{"formula": "SrO", "sg": "P63/mmc", "xc": "PBEsol's bands and phonons, by Fröhlich's formula", "Fröhlich coupling α of the more strongly coupled carrier": 5.6}